Simulation summary

MS-B86bl gives substitutional zirconium on the titanium site (ZrTi) (3-fold site) in rhombohedral Ti₈SiC₃ [R-3m, No. 166] (1 out of 16) (remark: doubtful: it includes the strain energy of another functional's geometry) a ΔE_sub of -0.47 eV. PET-MAD-S 1.6 (machine-learned potential) predicts that rhombohedral Ba₂Pt₆GeAs [R-3m, No. 166] has a C44 of 22.48 GPa, a Poisson's ratio from the Hill-averaged bulk and shear moduli of 0.370, a vL (polycrystal) of 3.679 km/s, a transverse elastic wave velocity in the polycrystal of 1.669 km/s and a Debye temperature from elastic constants of 200.8 K. rev-vdW-DF2 gives tetragonal Mg₂Rh₃In [P4/mmm, No. 123] a DOS within ~0.2 eV of EF of 0.443 states/eV per atom. vdW-DF2 gives substitutional titanium on the tantalum site (TiTa) in tetragonal TaAs (tantalum monoarsenide) [I4₁md, No. 109] (1 out of 18) (remark: doubtful) a ΔE_sub of -0.83 eV. HISS predicts that the hexagonal Au₂CuSn₃(11-20) surface [P6₃22, No. 182] (thickness t = 3.7 Å) (remark: doubtful) has a work function of 4.59 eV. HSE gives the tetragonal V₈Cr(101) surface [I4/mmm, No. 139] (thickness t = 8.4 Å) (remark: doubtful: it includes the strain energy of another functional's geometry) a surface energy of 2.79 J/m^2. PET-OMat-S (machine-learned potential) gives a neutral Sn vacancy (site 2 of 3) in In2Sn3S7 [P21/m] (48-atom cell, from the pure elements) an energy of formation of 1.41 eV. r2SCAN+rVV10 predicts that tetragonal Sc₃RuPd₂ [P4/mmm, No. 123] (remark: doubtful: it includes the strain energy of another functional's geometry) has a formation energy from the elements of -0.87 eV per atom. r2SCAN+SOC gives hexagonal MgLu₂B₆ [P6/mmm, No. 191] a mean atomic volume of 10.6 Å³/atom. SevenNet-l3i5 (machine-learned potential) predicts that the orthorhombic CrIr(100) surface [Pmma, No. 51] (thickness t = 10.4 Å) has a surface energy of 2.75 J/m^2. r2SCAN+SOC gives the trigonal Ir₂Cu₃Al₃(11-20) surface [P3m1, No. 156] (thickness t = 10.4 Å) a work function of 4.72 eV. HSE predicts that the tetragonal NbZnGa(100) surface [P4/nmm, No. 129] (thickness t = 9.2 Å) has a work function of 4.33 eV. BEEF-vdW gives neutral tin on the magnesium site (SnMg) in tetragonal Mg₂YSnN [P4/mmm, No. 123] (periodic cell with 30 atoms) a DOS within ~0.4 eV of EF of 0.142 states/eV per atom. r²SCAN predicts that the tetragonal GdCr₂Si₂(100) surface [I4/mmm, No. 139] (thickness t = 7.6 Å) has a net magnetization of 2.91 μ_B/atom. GGA-PBEsol predicts that a (10-10) slab of hexagonal CsMnBr₃ (cesium manganese tribromide) [P6₃/mmc, No. 194] (thickness t = 13.1 Å) (remark: not the ground state) has a net magnetization of 1.00 μ_B/atom. GGA-PBEsol predicts that hexagonal FePt₅ [P-62m, No. 189] (remark: without LO-TO splitting) has an ω_max(Γ) of 197 cm-1. GGA-PBEsol predicts that Tl3OAt [P63/mmc] has a B0 of 24 GPa. GGA-PBEsol predicts that substitutional iron on the zinc site (FeZn) in hexagonal zinc(II) selenide (12.5% Fe doping) has a total magnetic moment per cell of 4 μ_B and a maximum site-projected spin moment of 3.216 μ_B. BEEF-vdW predicts that Ni5Sn [Cmmm] (remark: doubtful: it includes the strain energy of another functional's geometry) has a formation energy from the elements of -0.06 eV per atom. mBEEF gives V substituting for W in WMoSe2Te2 [P-3m1] (1 in 6) (remark: doubtful: the moment doesn't fit the electron count, so bands are partly filled on this k-mesh) a calculated energy separation between the highest filled and lowest empty states of 0.000 eV. r²SCAN gives a neutral tellurium self-interstitial (Teᵢ) in trigonal Pd₂SbTe₃ [P-3, No. 147] (periodic cell with 36 atoms) a DOS within ~0.4 eV of EF of 0.504 states/eV per atom. r2SCAN+SOC predicts that substitutional indium on the tin site (InSn) in monoclinic Cu₂HgSnSe₂Te₂ [C2, No. 5] (25% In doping) has a DOS within ~0.4 eV of EF of 0.289 states/eV per atom. GGA-PBEsol predicts that the tetragonal NiCuZnAl(110) surface [P4mm, No. 99] (thickness t = 6.1 Å) (remark: doubtful) has a DOS within ~0.2 eV of EF of 0.378 states/eV per atom. PET-OMat-S (machine-learned potential) gives cubic ZrRuCo₄ [F-43m, No. 216] a mean atomic volume of 13.0 Å³/atom.